First-principles data

- diamond cubic Si (Fd-3m), interstitial Y, net spin 1 μB at charge +2 and 2 μB at charge +1: r2SCAN (remark: the spin is unsure; such values missed their lab check) Franck–Condon relaxation energy in charge state +2 after a vertical transition from charge state +1 0.06 eV, electron–phonon coupling strength (Huang–Rhys factor) in charge state +2, from the geometry of charge state +1 2.2, ħΩ (charge +2, +2/+1 configuration coordinate) 26 meV, Franck–Condon relaxation energy in charge state +1 after a vertical transition from charge state +2 0.05 eV, electron–phonon coupling strength (Huang–Rhys factor) in charge state +1, from the geometry of charge state +2 2.1, ħΩ (charge +1, +2/+1 configuration coordinate) 25 meV
- low quartz (silicon(IV) oxide), V_{Si}-V_{O} pair, spin state with total moment 0 μB for defect charge +2 and 1 μB for defect charge +1, metastable form of the defect at charge +2: HISS (remark: a lower electronic state was found; it has rearranged away from the named sites; one charge is never the lowest (negative U); an unsure charge correction; such values missed their lab check) Franck–Condon relaxation energy in charge state +1 after a vertical transition from charge state +2 4.09 eV
- 4H-carborundum, Cd_{Si} defect, hexagonal Si site, spin moment 3 μB in charge state +1 and 2 μB in charge state 0: HSE06 (remark: such values missed their lab check) Franck–Condon relaxation energy in charge state +1 after a vertical transition from charge state 0 0.26 eV, electron–phonon coupling strength (Huang–Rhys factor) in charge state +1, from the geometry of charge state 0 4.4, ħΩ (charge +1, +1/0 configuration coordinate) 47 meV, Franck–Condon relaxation energy in charge state 0 after a vertical transition from charge state +1 0.29 eV, electron–phonon coupling strength (Huang–Rhys factor) in charge state 0, from the geometry of charge state +1 4.6, ħΩ (charge 0, +1/0 configuration coordinate) 52 meV
- β-Si3N4 (P63/m), As on Si's site, net spin 1 μB at charge 0 and 0 μB at charge -1, in a metastable form at charge 0: r2SCAN (remark: it has rearranged away from the named sites; one charge is never the lowest (negative U); such values missed their lab check) Franck–Condon relaxation energy in charge state 0 after a vertical transition from charge state -1 0.76 eV, electron–phonon coupling strength (Huang–Rhys factor) in charge state 0, from the geometry of charge state -1 9.8, ħΩ (charge 0, 0/-1 configuration coordinate) 67 meV, Franck–Condon relaxation energy in charge state -1 after a vertical transition from charge state 0 0.89 eV, electron–phonon coupling strength (Huang–Rhys factor) in charge state -1, from the geometry of charge state 0 11, ħΩ (charge -1, 0/-1 configuration coordinate) 76 meV